First-principles data

crystal & space group & system & method & remark & result \\
\hline
AcCsSe$_{2}$ & P6$_{3}$/mmc & (11$\bar{2}$0) biaxial strain, ε = +1.6% & r2SCAN & - & energy relative to the unstrained cell 3.574 meV/atom; mean in-plane stress, positive in tension 0.906 GPa \\
In3AlP3Sb & R3m & +3.38% shear strain between [0001] and [11-20] & r2SCAN & - & energy relative to the unstrained cell 2.680 meV/atom; shear stress 0.958 GPa \\
AlInPAs & P3m1 & applied [1$\bar{1}$00]–[0001] shear of +4.5% & r2SCAN & - & energy relative to the unstrained cell 4.689 meV/atom; shear stress 1.373 GPa \\
NbTaSr$_{2}$F$_{14}$ & Pm & (001) biaxial strain, ε = +0.75% & PET-OMAD-S+D3(BJ) (machine-learned potential) & - & energy relative to the unstrained cell 0.454 meV/atom; mean in-plane stress, positive in tension 0.735 GPa \\
GeSiC2 & P-6m2 & +1.5% uniaxial strain along [1-100] & r2SCAN+D3(BJ) & - & energy relative to the unstrained cell 4.614 meV/atom; uniaxial stress, positive in tension 6.665 GPa \\
Rb2CaThO4 & P2/m & +2.4% biaxial strain in the (010) plane & MS1 & - & energy relative to the unstrained cell 8.404 meV/atom; mean in-plane stress, positive in tension 3.012 GPa \\
Ta$_{2}$O$_{5}$ & C2/m & +2% (100) biaxial strain, out-of-plane dimension fixed & SevenNet-0 (machine-learned potential) & doubtful: it relaxed to a cell whose proportions differ from the given one's by over 8% & energy relative to the unstrained cell 7.845 meV/atom; mean in-plane stress, positive in tension 3.304 GPa \\
InSbS3 & C2/m & -0.5% biaxial strain in the (100) plane & r2SCAN+D3(BJ) & - & energy relative to the unstrained cell 0.420 meV/atom; mean in-plane stress, positive in tension -0.563 GPa \\
2H-WSe$_{2}$ & P6$_{3}$/mmc & applied [11$\bar{2}$0]–[0001] shear of +1.8% & r2SCAN+D3(BJ) & - & energy relative to the unstrained cell 0.359 meV/atom; shear stress 0.309 GPa \\
In & I4/mmm & (100) biaxial strain, ε = +1.5% & PBEsol & doubtful & energy relative to the unstrained cell 3.288 meV/atom \\
tetragonal GaAgS$_{2}$ & - & +1.5% axial strain along [001] at fixed cross-section & N12 & - & energy relative to the unstrained cell 0.788 meV/atom; uniaxial stress, positive in tension 1.215 GPa \\
ordered Sc$_{0.5}$In$_{0.5}$N & P$\bar{4}$m2 & +0.75% axial strain in the [001] direction & PBEsol & - & energy relative to the unstrained cell 0.157 meV/atom; uniaxial stress, positive in tension 0.535 GPa \\
Cd$_{4}$Zn$_{2}$SeTe$_{5}$ & P3m1 & (0001) biaxial strain, ε = -1.5% & BEEF-vdW & - & energy relative to the unstrained cell 3.616 meV/atom; mean in-plane stress, positive in tension -1.036 GPa \\
Pt & - & (111) biaxial strain, ε = +1.5% & PET-OMAD-S (machine-learned potential) & - & energy relative to the unstrained cell 4.879 meV/atom; mean in-plane stress, positive in tension 3.493 GPa \\
Cd$_{2}$YSbO$_{6}$ & R3 & applied [0001]–[11$\bar{2}$0] shear of +1.5% & r2SCAN & - & energy relative to the unstrained cell 0.695 meV/atom; shear stress 1.129 GPa \\
ordered Sc$_{0.5}$Al$_{0.5}$N & P3m1 & -2.4% (0001) biaxial strain, out-of-plane dimension fixed & r2SCAN & - & energy relative to the unstrained cell 19.16 meV/atom; mean in-plane stress, positive in tension -10.49 GPa \\
Al$_{2}$Cu$_{2}$SeS$_{3}$ & C2 & +2% axial strain along [010] at fixed cross-section & PET-OMAD-S (machine-learned potential) & - & energy relative to the unstrained cell 2.443 meV/atom; uniaxial stress, positive in tension 2.078 GPa \\
MgCd2O3 & P-3m1 & -1.5% biaxial strain in the (0001) plane & N12 & - & energy relative to the unstrained cell 4.341 meV/atom; mean in-plane stress, positive in tension -3.762 GPa \\
tetragonal SrC$_{2}$ & - & (001) biaxial strain, ε = -4.5% & PBEsol & - & energy relative to the unstrained cell 34.26 meV/atom; mean in-plane stress, positive in tension -7.230 GPa \\
villiaumite (NaF) & - & +3% (111) biaxial strain, out-of-plane dimension fixed & PET-OMat-S+D3(BJ) (machine-learned potential) & - & energy relative to the unstrained cell 7.652 meV/atom; mean in-plane stress, positive in tension 3.131 GPa \\
Rb$_2$KInBr$_4$ & P2/m, No. 10 & +2% uniaxial strain along [001], other dimensions held & PBEsol & - & energy relative to the unstrained cell 1.136 meV/atom; uniaxial stress, positive in tension 0.477 GPa \\
Ca2HgF6 & Immm & +2.4% biaxial strain in the (001) plane & r2SCAN & - & energy relative to the unstrained cell 6.333 meV/atom; mean in-plane stress, positive in tension 2.990 GPa \\
CsLaIn$_2$I$_6$ & R3, No. 146 & +1.6% biaxial strain in the (0001) plane, other dimensions held & PBEsol & - & energy relative to the unstrained cell 1.853 meV/atom; mean in-plane stress, positive in tension 0.371 GPa \\
InCu$_{2}$LaO$_{4}$ & P$\bar{3}$m1 & (0001) biaxial strain, ε = +3% & AM05 & - & energy relative to the unstrained cell 12.41 meV/atom; mean in-plane stress, positive in tension 4.183 GPa \\